HSE06@PBE predicts that SnO (Pmn21) (+0.75% shear strain between [001] and [100]) has a theoretical smallest direct gap of 2.555 eV. As measured, unstrained SnO (P4/nmm) has a smallest direct gap of 2.27 eV.